DFT results

When the reaction Ru(tmm)(CO)3 → Ru(tmm)(CO)2* + CO* (Ru(tmm)(CO)3 = tricarbonyl(trimethylenemethane)ruthenium) at a full inhibitor layer of butanal (bound by butanal → C4H7O* + ½ H2; 4.0 per nm²), less one molecule per cell, on bare W(110) (1.48 nm² cell) is calculated with r2SCAN+rVV10 (remark: not checked against measurements; the inhibitors move aside, over an unknown barrier; the top may be a constrained point on the way into the layer; the top may be too high), the TS energy relative to separated reactants is 0.03 eV.

When the reaction Ru(tmm)(CO)3 → Ru(tmm)(CO)3* (between the inhibitors; Ru(tmm)(CO)3 = tricarbonyl(trimethylenemethane)ruthenium) at a full inhibitor layer of (dimethylamino)dimethyl(octyl)silane (bound by SiMe2(nOct)(NMe2) → SiC12H28N* + ½ H2; 1.9 per nm²) on bare Ru(0001) (1.57 nm² cell, gas at 10 Pa) is calculated with transition-state theory on r2SCAN+rVV10 (remark: not checked against measurements; from a constrained structure, not a true saddle; the top may be a constrained point on the way into the layer; with estimated vibrations), the Arrhenius parameter Ea for the rate constant from the adsorbed state at 250 °C is 0.61 eV, the log10 of the forward prefactor in s⁻¹ at 250 °C, with the adsorbed state as the initial state is 12.1, the log10[k(250 °C)/s⁻¹] for the adsorbed precursor state reacting is 6.2, the lg(k_rev/s⁻¹), T = 250 °C is -13.0 and the log10 of the reaction probability per surface collision at 250 °C is -2.8.

We ran transition-state theory on optB88-vdW//r2SCAN+rVV10 on the reaction 2 SiC4H11O3* → SiC4H12O3* + C4H9 + SiHO3* at a full inhibitor layer of butyltrihydroxysilane (bound by Si(nBu)(OH)3 → SiC4H11O3* + ½ H2; 5.6 per nm²) on bare TiN(100) (1.78 nm² cell) (remark: r2SCAN+rVV10 missed its lab check on layers' densities and losses; other bonds change too; with estimated vibrations) and found that its Arrhenius activation energy Ea,f of the forward step, T = 250 °C is 3.19 eV, its log10(kf/s⁻¹) at 250 °C is -17.1 and its log10 of the forward rate per site in s⁻¹ at 250 °C, ignoring the reverse reaction is -17.1.

When the reaction Mo(PhEt)2 → Mo(PhEt)* + PhEt (Mo(PhEt)2 = bis(ethylbenzene)molybdenum) on chlorinated (1̄11) face of monoclinic-phase HfO₂ with 2.3 singly coordinated and 6.9 bridging Cl ligands per nm² (surface cell area 1.31 nm²) is calculated with optB88-vdW//r2SCAN+rVV10 (remark: r2SCAN+rVV10 missed its lab check on barriers; a lower path may exist; a spin crossing wasn't calculated; an electron probably moves on adsorption; includes the strain of a crowded layer; the saddle may be that of another motion), the activation barrier relative to the adsorbed state is 1.57 eV.